Simulation summary

ordered Cd0.2Hg0.8S (space group R3m, rhombohedral) by PBEsol => crystal density 7.077 g/cc, nearest-neighbor distance averaged over all atoms 2.538 angstrom, cell parameter a 4.150 angstrom, lattice parameter c 50.74 angstrom, average nearest-neighbor distance at the 4-coordinate Hg site 2.543 angstrom
SnGe6Pb (space group P3m1, trigonal) by LDA => crystal density 6.196 g/cc, nearest-neighbor distance averaged over all atoms 2.508 angstrom, cell parameter a 4.143 angstrom, lattice parameter c 13.73 angstrom, average nearest-neighbor distance at the 4-coordinate Pb site 2.635 angstrom
TaNi6Ge3Si3 (space group P-6m2, hexagonal) by PBEsol => crystal density 8.685 g/cc, nearest-neighbor distance averaged over all atoms 2.399 angstrom, cell parameter a 4.912 angstrom, lattice parameter c 7.642 angstrom, average nearest-neighbor distance at the 20-coordinate Ta site 2.969 angstrom
SnSiO4 (space group P-421m) by r²SCAN => crystal density 5.926 g/cc, nearest-neighbor distance averaged over all atoms 1.831 angstrom, cell parameter a 4.466 angstrom, lattice parameter c 5.924 angstrom, average nearest-neighbor distance at the 6-coordinate Si site 1.821 angstrom